monoclinic Ca8IrBi2 (space group C2/m) by r2SCAN meta-GGA => field gradient Vzz (Ir) -4.36 ×10²¹ V/m², field gradient's asymmetry (Ir) 0.29, quadrupole coupling size (Ir) 86.0 MHz, highest NQR line (Ir) 43.6 MHz
TaAuAl (space group P4/nmm) by r2SCAN meta-GGA => field gradient Vzz (Au) -20.7 ×10²¹ V/m², field gradient's asymmetry (Au) 0.00
Ba6GeO2 (space group C2/m) by r²SCAN+rVV10 => field gradient Vzz (Ge) -3.96 ×10²¹ V/m², field gradient's asymmetry (Ge) 0.25, quadrupole coupling size (Ge) 18.8 MHz, highest NQR line (Ge) 3.12 MHz, field gradient's asymmetry (O) 0.42
MnPt<sub>5</sub>Cu<sub>4</sub> (space group #51) by r2SCAN meta-GGA => field gradient Vzz (Mn) -0.07 ×10²¹ V/m², field gradient's asymmetry (Mn) 0.06, quadrupole coupling size (Mn) 0.594 MHz, highest NQR line (Mn) 0.178 MHz
VFeAu (space group #107) by r2SCAN meta-GGA => field gradient Vzz (Au) -17.8 ×10²¹ V/m², field gradient's asymmetry (Au) 0.00, quadrupole coupling size (Au) 235 MHz, highest NQR line (Au) 118 MHz
orthorhombic V3AuN (space group Imma) by r2SCAN meta-GGA => field gradient Vzz (Au) -11.8 ×10²¹ V/m², field gradient's asymmetry (Au) 0.16, quadrupole coupling size (Au) 156 MHz, highest NQR line (Au) 78.5 MHz
AuCrO<sub>4</sub> (space group #11) by r²SCAN+U => field gradient Vzz (Au) 10.9 ×10²¹ V/m², field gradient's asymmetry (Au) 0.16, quadrupole coupling size (Au) 144 MHz, highest NQR line (Au) 72.4 MHz
(O<sub>2</sub>)RhF<sub>5</sub> (space group #12) by r²SCAN+rVV10 => field gradient Vzz (Rh) 6.66 ×10²¹ V/m², field gradient's asymmetry (Rh) 0.60, field gradient Vzz (O) -10.7 ×10²¹ V/m², field gradient's asymmetry (O) 0.93, quadrupole coupling size (O) 6.65 MHz, highest NQR line (O) 1.78 MHz
Y<sub>4</sub>IrZn<sub>3</sub> (space group #123) by r2SCAN meta-GGA => field gradient Vzz (Ir) -1.71 ×10²¹ V/m², field gradient's asymmetry (Ir) 0.00, quadrupole coupling size (Ir) 33.8 MHz, highest NQR line (Ir) 16.9 MHz
YAuSe<sub>2</sub> (space group #113) by r2SCAN meta-GGA => field gradient Vzz (Au) 9.87 ×10²¹ V/m², field gradient's asymmetry (Au) 0.00, quadrupole coupling size (Au) 131 MHz, highest NQR line (Au) 65.3 MHz
Fe<sub>2</sub>Ni<sub>3</sub>Ir (space group #11) by r2SCAN meta-GGA => field gradient Vzz (Ir) 2.24 ×10²¹ V/m², field gradient's asymmetry (Ir) 0.36, quadrupole coupling size (Ir) 44.3 MHz, highest NQR line (Ir) 22.6 MHz
K<sub>2</sub>HgReCl<sub>8</sub> (space group #10) by r²SCAN+rVV10 => field gradient Vzz (Hg) -50.3 ×10²¹ V/m², field gradient's asymmetry (Hg) 0.36
MoPt<sub>2</sub>Au (space group #123) by r2SCAN meta-GGA => field gradient Vzz (Mo) 0.62 ×10²¹ V/m², quadrupole coupling size (Mo) 0.328 MHz, highest NQR line (Mo) 0.099 MHz, field gradient Vzz (Pt) 3.10 ×10²¹ V/m², field gradient's asymmetry (Pt) 0.00
Mg<sub>3</sub>AuAl<sub>3</sub>Si<sub>2</sub> (space group #189) by r2SCAN meta-GGA => field gradient Vzz (Si) -0.73 ×10²¹ V/m²
NiPtCu<sub>2</sub> (space group #12) by r2SCAN meta-GGA => field gradient Vzz (Pt) 6.03 ×10²¹ V/m², field gradient's asymmetry (Pt) 0.87
Mg3AuZn2 (space group P4/mmm) by r2SCAN meta-GGA => field gradient Vzz (Au) -4.65 ×10²¹ V/m², field gradient's asymmetry (Au) 0.00, quadrupole coupling size (Au) 61.5 MHz, highest NQR line (Au) 30.8 MHz